monolayer GeSe on TiC(100) by r2SCAN+rVV10 (remark: the sheet didn't stay whole) => unrelaxed work of separation 0.847 J/m², spacing 2.85 Å, work function of the contact 4.64 eV, change of vacuum level on adding the sheet 0.362 eV
P63/mmc Zr(10-10) on P212121 ZnO2H2(101) by r2SCAN+rVV10 (remark: this method failed a lab check: work of separation) => work of separation 2.83 J/m²